| Formula | Space group | Theory | Result |
|---|---|---|---|
| NpSnBr6 | P-31c | r²SCAN+U | shortest Np–Br bond length 2.78 Å; shortest Sn–Br bond length 2.97 Å |
| Hf4Zn3Ga | Pmm2 | DFT (r2SCAN) | distance between nearest zinc atoms 2.51 Å; shortest Zn–Ga bond length 2.52 Å; shortest Hf–Zn bond length 2.82 Å; shortest Hf–Ga bond length 2.83 Å |